Simulation summary

tetragonal SnMg2SiN4 in #82 was studied in PBEsol (remark: without LO-TO splitting), where its top optical phonon equals 768 cm-1.